aminated monoclinic HfO2(001), with 3.8 bridging NH2 and 3.8 bridging OH per nm², after replacing 2.8 NH2 per nm² by Cl, 1.05 nm² surface cell by r2SCAN+rVV10 (remark: a rebuilt layer, which a real surface needn't reach; the starting surface has a lower form) => VBM position of the slab on the absolute vacuum scale -7.19 eV, CBM of the slab vs. vacuum -3.01 eV
native copper oxide modeled as Cu₂O(100) with 5.6 bridging OH nm⁻², HfCl4 adsorbed on a full inhibitor layer of acetylacetone (enol) (bound by Hacac + OH* → C5H7O2* + H2O; 2.8 per nm²), 1.43 nm² slab cell, gas phase at 10 Pa by transition-state theory on r2SCAN+rVV10 (remark: not checked against measurements; with estimated vibrations) => log10(equilibrium coverage) of the molecularly adsorbed species at 250 °C, as a fraction of sites and with reactions neglected -10.3
amorphous In-Ga-O with In:Ga = 1:1, O atom (bonded to 3 Ga at 1.86 to 1.97 Å), quenched structure 2, no defects by LAK on r2SCAN geometries (remark: such values missed their lab check; a learned potential made the glass) => ¹⁷O NMR quadrupolar coupling parameter C_Q 4.71 MHz
van der Waals stack of two oppositely oriented PtS₂ monolayers in the AbC AcB arrangement, stacking written from the bottom layer up, anion sites capitalized by rev-vdW-DF2 (remark: not checked against measurements; sensitive to the choice of valence shells) => vdW gap d_vdW (atomic plane to atomic plane) 2.795 Å
zinc-blende InP (F-43m), Ga on P's site, net spin 0 μB at charge +4 and 1 μB at charge +3, in a metastable form at charge +3 by HSE (remark: it has rearranged away from the named sites; one charge is never the lowest (negative U); such values missed their lab check) => photoluminescence linewidth at 0 K for recombination of a conduction-band electron with the defect in charge state +4 0.10 eV
monoclinic (P21/c) Hf0.5Zr0.5O2 with La on 3.12% of the cation sites, Sc on 3.12% of the cation sites and compensating vacancies on 1.56% of the O sites, stress-free, one quasi-random Hf15Zr15LaScO63 cell by r²SCAN (remark: not checked against measurements) => short lattice constant of the pseudocubic cell 5.145 Å, intermediate pseudocubic lattice constant 5.215 Å, long-axis lattice parameter of the pseudocubic cell 5.322 Å
Mo (Im-3m), interstitial P by PBEsol + defect scattering theory => specific residual resistivity (dilute limit) 10.3 μΩ cm per at.%
gas-phase dissociative electron attachment e⁻ + Ir(OMe) → Ir⁻ + OCH3 by B2GP-PLYP-D3(BJ)//ωB97X-D3(BJ) (remark: not checked against measurements) => thermodynamic threshold energy at 0 K 1.36 eV
Si, Clᵢ–S_Si, charge 0, spin 1/2, about Cs symmetry, nucleus: S with 2 Si at 2.18 Å, part of the defect, 3.28 Å from the atom with the most spin by PBEsol on HSE06 geometries (remark: the sign means little, as η is near 1) => e²Qq/h of ³³S -18.9 MHz
yttrium- and germanium-doped Pca2_1 ZrO₂ with the two dopants on 6.25% and 3.12% of the cation sites respectively and 1.56% of the O sites vacant for charge compensation, zero pressure, one Zr₂₉Y₂GeO₆₃ SQS by HSE (remark: not checked against measurements) => mean electronic dielectric constant 4.57
a-InGaZnO (In:Ga:Zn = 2:1:1), In atom (bonded to 5 O at 2.04 to 2.33 Å), quenched structure 4, no defects by r2SCAN with semicore states (remark: such values missed their lab check, which had only other elements; a learned potential made the glass) => ¹¹⁵In quadrupolar coupling constant C_Q 220 MHz
interstitial O in an W(110)-electroded amorphous SiO₂ stack with an areal O excess of 1.8 nm⁻², at interface 1, 1.2 Å away from the last atomic plane of the electrode, 8.8×10¹³ cm⁻² by HSE (remark: one site in one model; only its sign was checked against measurements) => change in the barrier to electrons at the gate electrode (positive when the effective work function goes up) 0.09 eV
Y₃NiAl₃Ge₂ (P6̄2m), r2SCAN-relaxed structure by GGA-PBEsol => product of bulk resistivity and electron mean free path for current along a, with constant mean free path 19.0 ×10⁻¹⁶ Ω m², ρ₀λ product along c (constant mean free path approximation) 29.8 ×10⁻¹⁶ Ω m², constant-mean-free-path ρλ (harmonic mean over the three principal axes) 21.6 ×10⁻¹⁶ Ω m²
NH₃* → NH₂* + H* on acac-precovered Rh(111) (1.9 acac/nm²), 1.57 nm² cell, acac: acetylacetonate by harmonic transition-state theory on optB88-vdW//rev-vdW-DF2 (remark: the same calculation in rev-vdW-DF2 missed its lab check on clean surfaces' barriers; any barrier to entering the layer is left out) => decadic logarithm of the reactive sticking coefficient at 300 °C in the absence of blocking by the layer -4.0
SiO2 on Si3N4 (model 2), N atom (bonded to 3 Si at 1.68 to 1.82 Å; 2.8 Å from the defect's centre; 6.6 Å into the amorphous Si3N4 from the interface) at an N dangling bond (backed by two Si) (charge -1; 5.1 Å into the amorphous Si3N4 from the interface) in a stack by PBEsol ΔSCF on HSE06 geometries (remark: atoms' shifts narrowly missed their lab check; one small model of the interface) => N 1s chemical shift relative to the same atom in the absence of the defect -0.84 eV, initial-state contribution to the N 1s core-level shift relative to the same atom without the defect -0.82 eV, final-state contribution to the N 1s core-level shift relative to the same atom without the defect -0.02 eV
adlayer of EtCp on Ni/Si-terminated NiSi(010) (axes b < a < c), surface cell area 1.73 nm² by RPBE//rev-vdW-DF2 (remark: not checked against measurements) => average formation energy per adsorbate at a coverage of 4.6 nm⁻², relative to gas-phase CH₄ and H₂ 9.12 eV